First-principles data

Q: What does HSE06 on r2SCAN+rVV10 geometries give for an SnS-type monolayer of SiGeSeTe (Si and Te above, Ge and Se below) (uniform polarization reversal at fixed lattice) (remark: not checked against measurements; not at this method's own saddle)?
A: The E_barrier (polarization switching) is 205.63 meV per 4-atom cell.

Q: What does DFT (r2SCAN) give for 2D SnGeSe2 (SnS prototype), top Ge+Se, bottom Sn+Se (fixed-lattice uniform reversal) (remark: not checked against measurements)?
A: The E_barrier (polarization switching) is 404.32 meV per 4-atom cell.

Q: What does DFT (PBEsol) give for single-layer SiS with the SnS-type structure (fixed-lattice uniform reversal) (remark: not checked against measurements; the gap closes away from the polar form, so it's sensitive to the k-mesh)?
A: The E_barrier (polarization switching) is 636.33 meV per 4-atom cell.